{"compound": "Si(001)/TiSi interface, with interfacial S", "method": "r²SCAN", "interfacial energy γ [J m⁻²]": 1.31}
{"compound": "Ag(111)/HfGeO4(112) stack", "method": "r2SCAN+rVV10", "remark": "this method failed a lab check: a work of adhesion's change between two substrates", "work of separation [J m⁻²]": 1.28, "adhesion work (no more than twice the surface energy of the metal) [J m⁻²]": 1.28, "Young's contact angle [°]": 88}